Calculated properties

Within revPBE, YGaAlN3 (P1) is found to have an electron effective mass of 0.65 m_0.
Within AM05, trigonal Lu₂YSc₃O₉ (P3m1) (+3% (0001) biaxial strain) is found to have a mh* (harmonic average over directions) of 0.945 m_0.
MgSnN2 (P3m1) was studied in PET-OMAD-S (machine-learned potential), where its bulk modulus K equals 122 GPa.
Within PET-OMAD-S (machine-learned potential), PdPtSbAs (P3m1) is found to have a bulk modulus K of 127 GPa.
rhombohedral ReSTe (R3m) was studied in r2SCAN+rVV10, where its N(EF) equals 0.875 states/eV per atom and its average band velocity magnitude at EF equals 3.021 10⁵ m/s.
Within GW (G0W0 from PBE), hexagonal ordered Si₀.₅Sn₀.₅ (P6₃mc) is found to have a calculated minimum direct band gap of 0.619 eV.
Within GGA-PBEsol, ErGa2 (P6/mmm) (+1% biaxial strain in the (10-10) plane, other dimensions held) is found to have an electronic density of states near the Fermi level (within about 0.2 eV) of 1.868 states/eV per atom, an average band velocity magnitude at EF of 1.633 10⁵ m/s, a spin polarisation in the vicinity of the Fermi level of -74.34 %, a maximum atom-resolved spin moment of 2.479 μB, a strain energy per atom of 1.933 meV/atom and an average in-plane stress (σxx + σyy)/2 (tensile > 0) of 1.543 GPa.
Within SevenNet-l3i5 (machine-learned potential), orthorhombic Ni₂PI (Pmn2₁) is found to have a G_VRH of 18.26 GPa, a VRH-averaged elastic modulus E of 50.57 GPa, a VRH Poisson's ratio of 0.385, a longitudinal wave velocity of the polycrystalline aggregate of 3.939 km s⁻¹, a transverse acoustic velocity vT in polycrystalline form of 1.704 km s⁻¹ and a θD^el of 218.0 K.
Within HSE06@PBE, AgInS2 (I4/mcm) is found to have a calculated minimum direct band gap of 1.248 eV. Experimentally, AgInS2 (tetragonal chalcopyrite, I-42d) has a band gap of 1.87 eV.
Within GGA-PBE, orthorhombic MnFePtNi₅ (Pmm2) (in the MnFeCoNi₅ lattice) is found to have an electronic density of states near the Fermi level (within about 0.2 eV) of 0.805 states/eV per atom, a spin polarisation in the vicinity of the Fermi level of -16.75 % and a maximum atom-resolved spin moment of 3.114 μB.
Within LDA, W2Mo2S5Se3 (Cm) is found to have a mh* (harmonic average over directions) of 0.772 m_0.
Within vdW-DF-cx, monoclinic manganous chloride (MnCl₂) (C2/m) is found to have a maximum atom-resolved spin moment of 4.574 μB.